Calculated properties

a symmetry test for piezoelectricity run on lanthanum oxyselenide (#164) finished: maximum energy harvesting figure of merit e31,f²/ε = 0.0 GPa, piezoelectric d coefficient for hydrostatic loading = 0.0 pC/N, max. piezoelectric shear coefficient d_shear = 0.0 pC/N, largest squared coupling factor of the thickness-shear mode = 0.0 %